Computed values

1. α-cristobalite SiO2(101), 4.9 nm⁻² F, + 0.6 nm⁻² HF, recoil ejection of OH from the surface, kick along the outward normal to the group OH as a whole, which has 1 O-Si bond to the surface and whose O lies 0.61 Å below the highest atom, 1.63 nm² cell at 0 K, one trajectory after a recoil of 8.219 eV: r²SCAN molecular dynamics maximum restoring force on OH 4.69 eV/Å, vertical displacement of OH at maximum force 0.71 Å, OH exit angle relative to the normal as it clears the surface 53 degrees, E_trans,∥(OH) on clearing the surface 0.54 eV, ro-vibrational KE of OH upon detachment from the surface 0.06 eV, E_kin of the slab at the instant the ejected OH clears the surface 0.87 eV
2. fluorinated monoclinic HfO2(001), with 7.6 bridging F per nm², surface Hf atom (bonded to 4 O and 2 F, and to N of the adsorbate; 0.9 Å below the adsorbate-free surface's top heavy atom) beside reacted trisilylamine (split into H6NSi2 (on Hf) and SiH3 (on O)), coverage 0.95 per nm²: PBEsol ΔSCF on r²SCAN+rVV10 geometries (remark: its lab check passed, but had no case like this; one of several forms of this termination; the surface is metastable, as it has a lower form; its calibration, in a metal, may not carry over; other products may be lower; less sure for a transition metal in a compound) E_B(Hf 4f7/2) (adsorbate-free surface E_vac = 0, calibrated to one experimental line) 22.38 eV